First-principles data

crystal  symmetry  system  functional  computed band gap [eV]
Pd4AuSn  No. 12  [001] axis strained uniaxially by -1.5%  HSE06  0.0
W3Rh  No. 221  in the W3Ag lattice  SCAN  0.0